Calculated properties

| crystal | space group | case | method | result |
|---|---|---|---|---|
| cubic cesium lead tribromide | - | +1.5% biaxial (001) strain at constant perpendicular cell length | GGA-PBEsol | electron effective mass m* 0.19 m₀ |
| hexagonal LaH2F | P6/mmm, no. 191 | ε = +2% along [11-20], all other strain components zero | GGA-PBE | E_strain 2.155 meV per atom; uniaxial tensile stress (negative in compression) 1.943 GPa |
| cubic ordered Sn0.5Ge0.5 | F-43m, no. 216 | - | r²SCAN | energy relative to the I-4m2 phase -247.1 meV per atom |
| rhombohedral LuCoMnO4 | R3m, no. 160 | - | AM05 | net spin moment 0.98 μB/atom |
| Li3Cr2Zn3 | P4mm | - | GGA-PBE | D(E) averaged from about 0.2 eV below to about 0.2 eV above EF 0.513 states/eV per atom; electron spin polarization in an energy window around EF -13.73 %; largest atomic spin magnetic moment 3.669 μ_B |
| orthorhombic Ti2HfCN2 | Imm2, no. 44 | - | GGA-PBE | calculated energy gap 0.00 eV |
| InGaAsSb | Pmm2 | - | GGA-PBEsol | bulk modulus B 53 GPa |
| hcp iridium | - | under an applied pressure of 5 GPa | LDA | lowest zone-centre optic mode frequency (negative when imaginary) 132.8 cm⁻¹ |
| cubic YScAuGa | P-43m, no. 215 | (001) plane strained biaxially by -0.8% | GGA-PBEsol | density 8.144 g/cm³; mean nearest-neighbour distance 2.948 angstrom; d_min(Au–first shell) 2.933 angstrom; longest Au–neighbour distance in the first coordination sphere 3.026 angstrom; ε⊥ (normal to the (001) plane) 1.246 % |
| cubic BaLaFe2O6 | Fm-3m, no. 225 | - | GGA-PBEsol | calculated energy gap 0.00 eV |
| Cs4Cu3NiF12 | Im-3m | - | PBE+U | V/N 15.4 Å³ per atom |
| orthorhombic GeSb2Se2Te2 | Imm2, no. 44 | - | LDA | a-axis length 5.776 angstrom; lattice parameter b 5.850 angstrom; c lattice constant 11.58 angstrom; density 6.191 g/cm³; mean nearest-neighbour distance 2.710 angstrom |
| orthorhombic In3Pb | Cmmm, no. 65 | - | GGA-PBE | D(E) averaged from about 0.2 eV below to about 0.2 eV above EF 0.424 states/eV per atom; mean carrier speed at the Fermi energy 11.12 10⁵ m/s |
| trigonal WReS2Se2 | P3m1, no. 156 | - | PBE+D3(BJ) | V/N 18.2 Å³ per atom |
| tetragonal LiLaSn2O6 | I-42m, no. 121 | - | SevenNet-0 (machine-learned potential) | V/N 13.1 Å³ per atom |
| cubic lanthanum orthoferrite | Pm-3m, no. 221 | under an applied pressure of 7.5 GPa | PW91 | calculated energy gap 0.00 eV |